With DFT (PBE), we obtain for tin tungsten oxide (SnWO₅) (Pmn2₁) a formation energy per atom of -1.78 eV per atom.
With DFT (PBEsol), we obtain for the Pt-Fe-Co compound Pt₃Fe₃Co₂ (P4̄m2) a formation energy per atom of -0.09 eV per atom.
With DFT (PBEsol), we obtain for TaGeSi (P3₂12) a formation energy per atom of -0.42 eV per atom.
Calculations on Hf₄S₇Se (Pm) with DFT (PBE) (remark: doubtful: it includes the strain energy of another functional's geometry) yield a formation energy per atom of -1.57 eV per atom.
With DFT (r2SCAN), we obtain for hafnium zirconium carbide (Hf₂ZrC₃) (I4/mmm) (remark: doubtful: it includes the strain energy of another functional's geometry) a formation energy per atom of -1.14 eV per atom.
With DFT (PBEsol), we obtain for strontium tin zirconium oxide (SrSnZr₂O₆) (P4/mmm) a formation energy per atom of -2.87 eV per atom.
With SevenNet-l3i5 (machine-learned potential), we obtain for PbRuO₃Se (Amm2) (remark: doubtful: it relaxed to a cell whose proportions differ from the given one's by over 8%) a formation energy per atom of -0.63 eV per atom.
With r²SCAN+D3(BJ), we obtain for BPTe4 (I222) (remark: doubtful: it includes the strain energy of another functional's geometry) a formation energy per atom of 0.28 eV per atom.
With DFT (PBE), we obtain for lanthanum platinum oxide (La₂PtO₄) (I4/mmm) (remark: doubtful: it includes the strain energy of another functional's geometry) a formation energy per atom of -2.21 eV per atom.
With rev-vdW-DF2, we obtain for Ge₈S₃Se₃Te₂ (Pm) a formation energy per atom of -0.23 eV per atom.
With DFT (r2SCAN), we obtain for MoSSe (Imm2) (remark: doubtful: it includes the strain energy of another functional's geometry) a formation energy per atom of -0.85 eV per atom.
Calculations on ZrGeSi₂O₈ (C2) (ordered, space group C2, 50% unlike pairs) with MACE-MPA-0+D3(BJ) (machine-learned potential) yield a formation energy per atom of -2.71 eV per atom.